Computed values

HgCd<sub>2</sub>O<sub>3</sub> [Cm], neutral Cd-site vacancy, 30-atom cell by LDA -> net spin moment of the cell 1.979 μB, largest spin moment on one atom 0.262 μB
pyrochlore-type indium disilicate, substitutional Cr on the Si site, 1 in 8 by r2SCAN -> net spin moment of the cell 2 μB, largest spin moment on one atom 1.796 μB
yttrium orthoaluminate (YAlO<sub>3</sub>) [R-3c], substitutional Ti on the Y site, 1 in 8 by PBEsol+U -> net spin moment of the cell 1 μB, largest spin moment on one atom 0.906 μB
In<sub>2</sub>AsSb [Pmc2<sub>1</sub>], neutral Sb-site vacancy, 32-atom cell by r2SCAN (remark: doubtful: the moment doesn't fit the electron count, so bands are partly filled on this k-mesh) -> net spin moment of the cell 0.750 μB, largest spin moment on one atom 0.133 μB
AgCN4H4 [P-1], neutral H vacancy (site 4 of 4), 40-atom cell by r²SCAN+D3(BJ)-ATM -> net spin moment of the cell 1 μB
Bi<sub>2</sub>Sb<sub>2</sub>Se<sub>3</sub>Te<sub>3</sub>, neutral Sb-on-Te antisite (3-fold site) in a sheet, 20-atom cell by TASK -> net spin moment of the cell 1 μB, largest spin moment on one atom 0.168 μB
MgAl2Se4 [I-42m], P substituting for Se, 1 in 20 by LDA -> net spin moment of the cell 0.998 μB, largest spin moment on one atom 0.297 μB
SnTeS<sub>4</sub> [Pmn2<sub>1</sub>], substitutional Ga on the Te site, 1 in 4 by SCAN+rVV10 (remark: doubtful: the cell isn't fully relaxed) -> net spin moment of the cell 0.532 μB, largest spin moment on one atom 0.048 μB
Zn<sub>2</sub>Cd<sub>2</sub>MgO<sub>5</sub> [I-4m2], substitutional Cu on the Zn site, 1 in 10 by r2SCAN -> net spin moment of the cell 1 μB, largest spin moment on one atom 0.665 μB
CrTl<sub>2</sub>AgCl<sub>6</sub> [C2/m], substitutional In on the Tl site, 1 in 8 by PBEsol -> net spin moment of the cell 12 μB, largest spin moment on one atom 2.740 μB
AlCoMn<sub>2</sub> [F-43m], substitutional Si on the Co site, 1 in 8 by PBEsol (remark: doubtful) -> net spin moment of the cell 17 μB, largest spin moment on one atom 2.425 μB
HfMnF<sub>6</sub> [Fm-3m], neutral interstitial Hf, 32-atom cell by r2SCAN -> net spin moment of the cell 24 μB, largest spin moment on one atom 4.413 μB